Relaxed structures from a DFT study of the gas-phase reaction MoO2(acac)2 + cyclo[NHSiH2NHSiH2] → MoO2(NHSiH2NHSiH2OC(CH3)(CHC(O)(CH3)))(acac); second reactant: a molecular model of a silazane ring of two Si, surface modeled: silicon nitride, acac: acetylacetonate

They can include metastable forms and fragments. Learned potentials proposed many of the starting structures.

A free molecule (10 C, 20 H, 1 Mo, 2 N, 6 O and 2 Si atoms, singlet), relaxed in ωB97X-D3(BJ):
41
pbc="F F F"
Mo 1.457 -1.39 -1.627
C 2.451 -0.289 2.498
H 3.447 -0.757 2.469
H 2.025 -0.391 3.505
H 2.582 0.778 2.259
C 1.581 -0.917 1.444
O 2.052 -0.827 0.248
C 0.376 -1.516 1.773
H 0.056 -1.52 2.815
C -0.458 -2.123 0.804
C -1.788 -2.694 1.21
H -1.819 -2.953 2.277
H -2.024 -3.571 0.593
H -2.543 -1.915 1.017
O -0.161 -2.196 -0.421
C -1.688 1.572 3.071
H -2.606 1.043 3.358
H -1.8 2.65 3.269
H -0.843 1.214 3.681
C -1.39 1.34 1.605
O -2.108 0.615 0.927
C -0.194 2.011 1.075
H 0.274 2.78 1.693
C 0.425 1.675 -0.081
C 1.702 2.303 -0.546
H 1.58 2.661 -1.58
H 2.498 1.545 -0.571
H 1.998 3.135 0.106
O -0.045 0.702 -0.899
Si -1.532 0.782 -1.725
H -2.271 -0.458 -1.469
H -2.198 2.039 -1.323
N -1.176 0.919 -3.398
H -1.227 1.832 -3.825
Si -0.348 -0.377 -4.194
H 0.871 0.13 -4.868
H -1.221 -1.044 -5.2
N 0.022 -1.515 -2.96
H -0.615 -2.29 -2.827
O 2.325 -2.805 -1.792
O 2.332 -0.177 -2.389

The reactants' complex (10 C, 20 H, 1 Mo, 2 N, 6 O and 2 Si atoms, singlet), relaxed in ωB97X-D3(BJ):
41
pbc="F F F"
Mo -1.379 0.073 1.63
C 0.926 -2.254 -1.543
H 0.211 -2.322 -2.377
H 1.509 -3.183 -1.492
H 1.589 -1.402 -1.754
C 0.163 -1.982 -0.273
O -0.396 -0.861 -0.172
C 0.087 -2.996 0.722
H 0.604 -3.938 0.541
C -0.689 -2.887 1.863
C -0.831 -4.035 2.823
H -0.472 -3.716 3.813
H -1.898 -4.285 2.926
H -0.274 -4.922 2.494
O -1.359 -1.836 2.209
C 3.085 -0.052 2.221
H 3.117 -0.011 3.321
H 3.158 -1.112 1.932
H 3.936 0.506 1.808
C 1.756 0.484 1.754
O 0.736 -0.136 2.158
C 1.705 1.629 0.925
H 2.639 2.111 0.637
C 0.511 2.209 0.517
C 0.487 3.489 -0.266
H -0.107 4.233 0.287
H -0.021 3.316 -1.228
H 1.496 3.88 -0.449
O -0.659 1.73 0.775
O -2.815 0.096 0.764
O -1.765 0.703 3.124
N -0.93 2.352 -3.82
H -0.601 2.674 -4.711
Si -2.45 2.57 -3.009
H -3.65 2.473 -3.886
H -2.584 3.839 -2.239
N -2.056 1.175 -2.076
H -2.43 0.786 -1.227
Si -0.569 0.918 -2.902
H -0.465 -0.33 -3.71
H 0.688 1.011 -2.111

The reactants' complex (10 C, 20 H, 1 Mo, 2 N, 6 O and 2 Si atoms, singlet), relaxed in ωB97X-D3(BJ):
41
pbc="F F F"
Mo -1.692 1.293 -0.2
C 0.485 -0.447 -3.738
H -0.129 -0.027 -4.549
H 0.825 -1.453 -4.017
H 1.352 0.218 -3.607
C -0.323 -0.439 -2.465
O -0.717 0.691 -2.066
C -0.613 -1.654 -1.802
H -0.247 -2.586 -2.229
C -1.41 -1.718 -0.666
C -1.803 -3.033 -0.057
H -1.452 -3.069 0.986
H -2.901 -3.099 -0.035
H -1.39 -3.885 -0.613
O -1.89 -0.691 -0.052
C 0.562 4.714 -1.546
H 0.006 4.727 -2.496
H 0.089 5.452 -0.88
H 1.608 4.995 -1.725
C 0.436 3.349 -0.93
O -0.785 3.003 -0.681
C 1.553 2.577 -0.661
H 2.531 2.982 -0.917
C 1.495 1.331 0.023
C 2.78 0.633 0.392
H 2.71 -0.425 0.101
H 2.894 0.662 1.487
H 3.659 1.097 -0.073
O 0.424 0.772 0.368
O -3.128 1.639 -0.974
O -1.996 1.575 1.425
N 0.088 -3.025 3.447
H 0.538 -3.819 3.863
Si -1.312 -2.114 3.925
H -1.423 -1.852 5.387
H -2.619 -2.683 3.491
N -0.703 -0.828 2.951
H -1.114 0.017 2.593
Si 0.709 -1.703 2.502
H 2.01 -1.151 2.977
H 0.894 -2.025 1.061
